DFT results

formula  system  method  remark  initial-state average ICOHP of the back bonds to S left unbroken, for surface Mo that gains 2 added H neighbors [eV]  ⟨ICOHP⟩ of intact Mo–S backbonds, after modification, surface Mo with 2 added H [eV]
H/ML-MoS2 at 2.9 H per nm²  periodic surface cell, 1.40 nm² in area  r²SCAN+rVV10  a rebuilt layer, which a real surface needn't reach; from a provisional projection  -3.46  -3.48